Formula; Symmetry; Functional; Result
monoclinic FeMnNiS₃; P2₁/m; r2SCAN+rVV10; "quadrupole coupling size (Mn) 13.3 MHz; highest NQR line (Mn) 3.96 MHz; field gradient Vzz (Fe) -6.37 ×10²¹ V/m²; field gradient's asymmetry (Fe) 0.24"
C5H11MnNO6; Cc; r2SCAN+U+rVV10; "quadrupole coupling size (Mn) 5.15 MHz; highest NQR line (Mn) 1.36 MHz"
tetragonal BiCl₂LaO₂; P4mm; r2SCAN; "quadrupole coupling size (Bi) 97.0 MHz; highest NQR line (Bi) 16.2 MHz; field gradient Vzz (O) 5.70 ×10²¹ V/m²; field gradient's asymmetry (O) 0.78; quadrupole coupling size (O) 3.53 MHz; highest NQR line (O) 0.968 MHz"
tetragonal Al₃Co₂Cu; P4/mmm; r2SCAN; "quadrupole coupling size (Cu) 4.75 MHz; highest NQR line (Cu) 2.38 MHz"
La2Mn2Co15; R-3m; r2SCAN; "quadrupole coupling size (Mn) 38.5 MHz; highest NQR line (Mn) 11.5 MHz"
monoclinic LaN₃Ta; P2₁/c; r2SCAN; "quadrupole coupling size (Ta) 2304 MHz; highest NQR line (Ta) 494 MHz"
orthorhombic AuGaMn; Immm; r2SCAN; "quadrupole coupling size (Ga) 36.5 MHz; highest NQR line (Ga) 18.5 MHz"
Sc6AsTe3S2; C2/m; r2SCAN; "quadrupole coupling size (S) 1.48 MHz; highest NQR line (S) 0.741 MHz"